First-principles data

Within GGA-PBEsol, an As-on-Sc substitution in rock-salt ScS (1 out of 16) is found to have a ΔE_sub of 6.0 eV. Within HSE06, a neutral Pd vacancy in Li2PdTeO6 (R3) (40-atom cell) is found to have a computed widest band gap in the vicinity of the Fermi level of 2.822 eV and a computed energy gap between occupied and unoccupied states of 0.310 eV.